Ga-Zn-O in the amorphous phase (Ga:Zn at. ratio 1:2), 12 non-hydroxyl O atoms (those within 4 Å of the defect) at interstitial H (charge +1; as a hydroxyl; nearest metals Zn at 2.4 Å, Ga at 2.4 Å, Zn at 2.5 Å, Zn at 2.7 Å and Ga at 2.9 Å)
functional: r2SCAN
remark: not checked against measurements; a learned potential made the glass; without the cell's charged background, about 0.2 eV higher per unit of positive charge
mean initial-state O 1s binding-energy shift (relative to the same atoms without the defect): 0.07 eV

In-Ga-O in the amorphous phase (In:Ga at. ratio 1:1), 13 O atoms (those within 4 Å of the defect) at an O vacancy (charge 0; the missing O was bonded to 1 In and 2 Ga; nearest metals Ga at 1.5 Å, In at 1.6 Å, Ga at 2.6 Å, Ga at 3.3 Å and In at 3.4 Å)
functional: r2SCAN
remark: not checked against measurements; a learned potential made the glass
mean initial-state O 1s binding-energy shift (relative to the same atoms without the defect): -0.03 eV